Computed values

ThRu2 (I41/amd), under +1% of biaxial strain in the (001) plane | PBEsol | density of states within about 0.4 eV of the Fermi level: 1.108 states/eV per atom
maldonite (Au₂Bi) | PBE | density of states within about 0.4 eV of the Fermi level: 0.231 states/eV per atom
TaWN₂ (#25), neutral W monovacancy, calculated in a cell of 32 atoms | vdW-DF | density of states within about 0.4 eV of the Fermi level: 0.230 states/eV per atom
Pb₃C₂Ge (#156) | PBE | density of states within about 0.4 eV of the Fermi level: 0.257 states/eV per atom
ordered Hf₀.₈₇₅Zr₀.₁₂₅C (#123), neutral N in an interstitial position, calculated in a cell of 32 atoms | revPBE | density of states within about 0.4 eV of the Fermi level: 0.203 states/eV per atom
PdNi₃ (#123), Ag-for-Pd substitution, 25% Ag-doped | r2SCAN | density of states within about 0.4 eV of the Fermi level: 1.208 states/eV per atom | net spin moment of the cell: 9.735 μB | largest spin moment on one atom: 0.829 μB
La3Al11 (Immm), Zn substituting for Al (10-fold site), 4.55% Zn | PBE+D3(BJ) | density of states within about 0.4 eV of the Fermi level: 0.312 states/eV per atom
ordered MgAl₀.₂₅In₀.₇₅ (#166) | PBE | density of states within about 0.4 eV of the Fermi level: 0.395 states/eV per atom